Calculated properties

hydroxylated m-HfO2(-111) with 2.3 terminal and 2.3 bridging OH groups per nm², band of the bend of OH bonded to Hf (one mode per cell) at the reacting site before the step O-H* + O-MoO2Cl* → (O)2MoO2* + HCl (earlier: MoO2Cl2 binds at O-H and loses Cl as HCl), cell area 1.3 nm² by r2SCAN+rVV10 (remark: such values missed their lab check in r2SCAN+rVV10; other bonds also changed, which the equation doesn't show) → harmonic wavenumber 674 cm^-1
zinc-blende SiGe (space group F-43m, no. 216), interstitial W, an ordered alloy, charge +1, spin 1/2, about C3v symmetry, nucleus: Ge with 4 Si at 2.40 to 2.52 Å and 1 W at 2.79 Å, 2.79 Å from the atom with the most spin, mean of 3 alike by r2SCAN on HSE06 geometries (remark: sensitive to the k-mesh) → atomic spin population (Voronoi partitioning) 0.062 electrons
clean, distorted cubic TaN(100) surface, Si atom (in ClSi; bonded to Cl, and to 2 N of the surface) of reacted SiCl2 (split into ClSi (on N and Ta) and Cl (on Ta)), coverage 0.65 × 10¹⁴ cm⁻² by RPBE ΔSCF on r2SCAN+rVV10 geometries (remark: its lab check passed, but had no case like this; the thin slab distorts; the surface is metastable, as it has a lower form; includes a rearrangement of the slab; the slab is probably too thin, so it may be 0.4 eV off; other products may be lower) → EB(Si 2p3/2) (EF = 0, calibrated to one experimental line) 100.47 eV
post-reaction complex for the gas-phase silyl transfer HfI4 + SiHCl3 → Hf(SiCl3)I3 + HI, total electron spin 0 by ωB97M-V//ωB97X-D3(BJ) (remark: not checked against measurements) → H − H(separated reactants) at 298 K 146.4 kJ mol⁻¹
cubic CoSi2 (space group Fm-3m, no. 225), interstitial Ar, Ar kicks one Co atom off its site and occupies it, Ar pressure of 1 bar, assuming no compound formation by RPBE on rescaled r2SCAN geometries (remark: not checked against measurements) → log10 of the equilibrium concentration of dissolved Ar in atoms per host atom at 100 °C -108.7, log10 of the equilibrium concentration of dissolved Ar in atoms per host atom at 400 °C -63.1, log10 of the equilibrium concentration of dissolved Ar in atoms per host atom at 800 °C -41.9
otherwise H-covered Ge(001)-2×1, reaction GeH3C4H9(g) → GeH2C4H9* + H* (dissociative adsorption) at the two atoms of one dimer (bare Ge and bare Ge), 2.56 nm² cell by r2SCAN+rVV10 → R(Ge-Ge) in the transition-state geometry, new bond 3.00 Å, R(H-Ge) in the transition-state geometry, new bond 1.68 Å, TS bond length of the Ge–H bond that is cleaved 1.81 Å, lower bound on ν‡ (imaginary mode, absolute value) 145 cm^-1
GaAs, Si-Be pair (Si_Ga–Be_Ga), charge 0, Cs symmetry, local vibrational mode: the highest of 6 by DFT (r2SCAN) → harmonic wavenumber 483 cm^-1, harmonic vibrational frequency (64-site supercell, single k-point) 492 cm^-1
clean Ni(111) surface, band of the symmetric Mo-O stretch of O bonded to Mo and Ni (one mode per cell) at the reacting site after the step MoO2Cl2 → MoO2Cl* + Cl*, cell area 0.8 nm² by r2SCAN+rVV10 (remark: the product may have lower forms) → bond length averaged over the stretching bonds 1.755 Å, Cartesian interatomic force constant along the bond 32.8 eV/Å²
amorphous oxide of In and Ga in the atomic ratio 1:5, 14 O atoms (those within 4 Å of the defect) at interstitial H (charge -1; as H on metal; nearest metals Ga at 1.5 Å, In at 2.5 Å, Ga at 2.8 Å, Ga at 2.9 Å and Ga at 3.2 Å) by DFT (r2SCAN) (remark: not checked against measurements; a learned potential made the glass; usually not the lowest form at this charge; without the cell's charged background, about 0.2 eV higher per unit of positive charge) → mean O 1s binding energy shift in the initial-state approximation, relative to the same atoms without the defect -0.02 eV
MgO, Sc-Sc pair (Sc_Mg–Sc_Mg), charge 0, spin 1, about D2h symmetry, nucleus: O with 6 Mg at 2.06 to 2.11 Å, 4.77 Å from the atom with the most spin, mean of 4 alike by r2SCAN on HSE06 geometries → ¹⁷O CQ 0.15 MHz, atomic spin population (Voronoi partitioning) 0.000 electrons
alpha-quartz GeO2 (space group P3121, no. 152), Al-Al pair (Al_Ge–Al_Ge), most stable geometry for each charge state by hybrid DFT (HSE06) (remark: the supercell may bias an open shell's anisotropy; not checked against measurements) → lowest eigenvalue of the elastic dipole tensor in charge state -1, with the Fermi level at the VBM (positive for lattice expansion) -0.2 eV, intermediate principal double-force moment of the defect (elastic dipole, positive = expansive), charge -1, Fermi level at the top of the valence band 2.7 eV, maximum eigenvalue of the elastic dipole tensor Pij for q = -1 and EF = E_VBM (positive = expansive) 4.2 eV
AlN, Mn-for-Al substitution, -1 charge state with 5 unpaired e⁻ by PBEsol (partly with r2SCAN force constants) + T-matrix (remark: not checked against measurements; the defect's scattering is probably a little low; a charged defect's resonance can depend on the cell's size; leaves out scattering by the defect's spin or reorientation) → frequency of the lowest phonon-scattering resonance, sharp or broad, determined from scattering phase shifts 4.9 THz
amorphous In-Ga-Zn oxide (In:Ga:Zn = 2:1:3), O atom (bonded to 1 In and 3 Zn; 2.84 Å from the defect) at an O vacancy holding one H (charge -1; as H on metal; the missing O was bonded to 2 In and 2 Zn; nearest metals Zn at 1.5 Å, In at 1.7 Å, Zn at 2.1 Å, In at 2.5 Å and In at 3.5 Å) by DFT (r2SCAN) (remark: not checked against measurements; a learned potential made the glass; it may ionize in a larger cell; metals trap two of the electrons, and in HSE06 such forms are almost never as stable as charge +1; without the cell's charged background, about 0.2 eV higher per unit of positive charge; with the core hole its sign may differ) → O 1s binding energy shift in the initial-state approximation, relative to the O mean in the pristine film 0.20 eV, initial-state O 1s core-level shift (CLS) from the same atom's binding energy in the pristine structure -0.21 eV
monoclinic ZrO2, Y-Ta pair (Y_Zr–Ta_Zr), charge +1, spin 1/2, about C1 symmetry, nucleus: Ta with 7 O at 1.91 to 2.23 Å, part of the defect, 3.71 Å from the atom with the most spin by r2SCAN on HSE06 geometries (remark: transition-metal guests' couplings missed their lab check; the isotropic part lacks core polarization; in a test radical the isotropic part was over 25% off the all-electron value) → ¹⁸¹Ta anisotropic hyperfine parameter b (A∥ = a + 2b) 0.16 MHz
gaseous Al(OAc)3, name: tris(acetato)aluminium by G0W0@ωB97X-D3(BJ)//ωB97X-D3(BJ) (remark: not checked against measurements) → electron binding energy of occupied level 2, numbered downward from the highest with degenerate levels taken together 11.8 eV, electron binding energy of occupied level 3, numbered downward from the highest with degenerate levels taken together 12.1 eV, electron binding energy of occupied level 4, numbered downward from the highest with degenerate levels taken together 13.9 eV, electron binding energy of occupied level 5, numbered downward from the highest with degenerate levels taken together 13.9 eV, electron binding energy of occupied level 6, numbered downward from the highest with degenerate levels taken together 14.3 eV, electron binding energy of occupied level 7, numbered downward from the highest with degenerate levels taken together 14.8 eV
hexagonal La2O3, Sr-N pair (Sr_La–N_O), charge +3, spin 1/2, on the O site with 4 La at a mean 2.39 Å, about C1 symmetry, nucleus: La with 6 O at 2.34 to 2.64 Å and 1 N at 3.29 Å, 3.29 Å from the atom with the most spin by DD-PBE0 on HSE06 geometries (remark: the isotropic part lacks core polarization) → ¹³⁹La Fermi contact hyperfine coupling 7.24 MHz, anisotropic ¹³⁹La hyperfine coupling constant b (A∥ = a + 2b) 1.85 MHz
YAG (Y3Al5O12) (space group Ia-3d), Nb on Al's site, on the 16a site with 6 O neighbours at a mean 1.92 Å by r2SCAN with HSE06 band edges (remark: a charge may not be stable; the carriers may be the host's own) → minimum stable charge q_min -2 e
V_O near the a-HfO2/a-Al2O3 interface, 0.9 Å from interface 1 in a-Al2O3, coordinated by 2 Al and 1 Hf by hybrid DFT (HSE06) (remark: one site in one model; a metastable level; a lower structure may be missing; this method missed its lab check; includes rebonding) → vertical defect level above the valence band edge of amorphous HfO2, charge state +1 to +2 1.29 eV, structural relaxation energy after vertical charging, q = +1 to q = +2 2.67 eV, offset ΔQ of the potential energy minima in the configuration coordinate diagram, +2/+1 16.1 amu^½ Å
α-cristobalite SiO2(101) with 4.9 single silanols per nm², etch step (*O)SiF2(CH3) + HF(g) + NH3(g) → *OH + NH3(g) + SiF3(CH3)(g) (HF breaking the last Si-O back bond, with NH3 as the proton's relay), 1.63 nm² cell by r2SCAN+rVV10 (remark: this method missed its lab check on barriers; a barrierless path may exist; a higher saddle may lie on the way; the saddle covers only a later part of the step; the saddle covers only part of the step) → reverse barrier from the adsorbed products 0.13 eV
rutile (TiO2), Os-for-Ti substitution, net magnetization 2 μB (q = 0), 1 μB (q = -1) by HISS + one-dimensional multiphonon theory with HSE06 coupling (remark: depends on the cell's size; from an extrapolated curve; such values missed their lab check badly, and real capture can be far faster) → electron trapping cross-section at 300 K, direct multiphonon mechanism, trap charge 0 before capture 3.3e-17 cm²
*CH3CH2OH → *CH3CH2O + *H on PF3*-precovered Ru(0001), 2.9 PF3* nm⁻², surface cell area 1.02 nm² by optB88-vdW//rev-vdW-DF2 (remark: the same calculation in rev-vdW-DF2 missed its lab check on clean surfaces' barriers) → activation barrier relative to the adsorbed reactant 0.87 eV, reverse activation energy relative to the separately adsorbed products 1.42 eV, change in transition-state energy from the clean surface, with both energies relative to the gas -0.14 eV
amorphous oxide of Ga and Zn in the atomic ratio 1:1, O atom (bonded to 2 Ga and 1 Zn at 1.86 to 2.01 Å), quenched structure 3, no defects by DFT (r2SCAN) (remark: such values missed their lab check; a learned potential made the glass) → ¹⁷O quadrupole coupling constant (C_Q) -4.92 MHz, asymmetry parameter of the nuclear quadrupole interaction 0.56
cubic AlNb3 (space group Pm-3n, no. 223), freestanding [110]-oriented nanowire, 0.92 nm in diameter,, longitudinal transport at 300 K, one 28-atom Al7Nb21 unit per period by DFT (r2SCAN) (remark: not checked against measurements; magnetic here, unlike the bulk, perhaps spuriously; functionals differ widely on its moments) → ballistic conductance for a Fermi level shift of -0.2 eV 1.78 G₀, ballistic conductance for a Fermi level shift of -0.1 eV 1.54 G₀, ballistic conductance for a Fermi level shift of +0.1 eV 1.08 G₀, ballistic conductance for a Fermi level shift of +0.2 eV 1.41 G₀
gaseous Ir(O)H2, name: dihydridooxoiridium by G0W0@ωB97X-D3(BJ)//ωB97X-D3(BJ) (remark: not checked against measurements) → electron binding energy of occupied level 13, numbered downward from the highest with degenerate levels taken together 15.2 eV, electron binding energy of occupied level 14, numbered downward from the highest with degenerate levels taken together 28.9 eV, electron binding energy of occupied level 15, numbered downward from the highest with degenerate levels taken together 29.8 eV
reaction TiBr4(gas) + 6 SiH2I2(gas) ⟶ TiSi2(solid) + 4 SiBrI3(gas) + 6 H2(gas) by optB88-vdW//rev-vdW-DF2 (remark: this method missed its lab check, putting depositions too far uphill) → ΔE_elec of reaction 0.40 eV, ΔG at 200 °C with each gas at 1 bar -0.81 eV, ΔG at 300 °C with each gas at 1 bar -1.03 eV, ΔG at 400 °C with each gas at 1 bar -1.25 eV
cubic AlAs (space group F-43m, no. 216), Si_As substitutional defect at a 30° Shockley partial with Al core, Burgers vector 1/6⟨112⟩, line along ⟨110⟩, glide plane (111), core structure: glide set, with its core atoms paired along the line, one defect per 16.1 Å of line by DFT (r2SCAN) (remark: not checked against measurements; includes the potential of a charged line, which depends on the cell) → (+1/-1) transition level above the bulk valence band maximum for the defect at the dislocation core 1.03 eV
a parallel bilayer of CaI2 with its upper layer shifted 5/6 of the cell's long diagonal from AbC CaB stacking, sites lettered from the bottom, anions in capitals, AbC AbC is at 1/3 by r2SCAN+rVV10 (remark: not checked against measurements) → energy difference ΔE from the AbC AbC configuration 47.45 meV per unit cell, vdW gap d_vdW (atomic plane to atomic plane) 3.946 Å
amorphous oxide of Ga and Zn in the atomic ratio 1:5, O atom (bonded to 1 Ga and 2 Zn; to 1 Ga and 3 Zn without the defect; 3.16 Å from the defect) at an O vacancy (charge +2; the missing O was bonded to 1 Ga and 3 Zn; nearest metals Zn at 2.3 Å, Zn at 2.4 Å, Zn at 2.5 Å, Ga at 3.1 Å and Zn at 3.4 Å) by DFT (r2SCAN) (remark: not checked against measurements; a learned potential made the glass; includes a lasting rearrangement of the glass; without the cell's charged background, about 0.2 eV higher per unit of positive charge; with the core hole its sign may differ) → O 1s binding energy shift in the initial-state approximation, relative to the O mean in the pristine film -0.44 eV, initial-state O 1s core-level shift (CLS) from the same atom's binding energy in the pristine structure -0.78 eV
amorphous In-Ga-Zn oxide (In:Ga:Zn = 4:1:1), O vacancy holding one H (charge -1; with two electrons trapped on metals) by DFT (r2SCAN) (remark: not checked against measurements; a learned potential made the glass; without the cell's charged background, about 0.2 eV higher per unit of positive charge; with the core hole its sign may differ; most sites may ionize in a larger cell; some sites aren't minima in HSE06; some sites include a lasting rearrangement of the glass; most sites are probably less stable than at charge +1) → average over 23 defect sites of the mean initial-state O 1s core-level binding-energy shift of O atoms within 4 Å of the defect, relative to the same atoms without the defect -0.05 eV, initial-state O 1s ⟨EB(with defect) − EB(without defect)⟩ over the same O atoms within 4 Å of the defect (minimum of 23 sites) -0.18 eV, initial-state O 1s core-electron binding energy shift (ΔCEBE) from the same atoms in the defect-free host, averaged over O within 4 Å of the defect, maximum of 23 sites sampled 0.07 eV
MgZnO2 (Pmc21) with Mo on 12.5% of the Mg sites (2.6×10²¹ cm⁻³), ordered alloy, periodic array of neutral dopants, at the undoped r2SCAN lattice, site symmetry 1, no spin-orbit coupling by TASK on r2SCAN geometries (remark: not checked against measurements; the host is distorted throughout the cell; another form is close in energy, and other methods may prefer it) → doping-induced shift of the lowest level of the split valence band edge (majority spin) -0.455 eV, spectral weight w of the lowest-lying sublevel of the majority-spin valence-band edge 19 %, energy shift on doping of the second-lowest component of the split valence band maximum in the majority-spin channel 0.040 eV, spectral weight of the second-lowest VBM-derived level (majority spin) 53 %
OH adsorbed on Si(111), with one F on each top Si atom, coverage 0.87 per nm², intact by r2SCAN+rVV10 (remark: an idealized termination; a bond of the surface opens) → closest bonding distance of adsorbate O to surface Si 1.65 Å, largest Δd(O-H) on adsorption -0.007 Å
Al(CH3)3 adsorbed on Al-terminated RuAl(100) precovered with 2.5 (EtCp) per nm², surface cell area 1.61 nm² by RPBE//rev-vdW-DF2 (remark: the same calculation in rev-vdW-DF2 missed its lab check on clean surfaces; the clean surface's cell may differ in width; it binds differently on the clean surface) → shift in adsorption energy vs. the clean surface (positive if weaker) 0.86 eV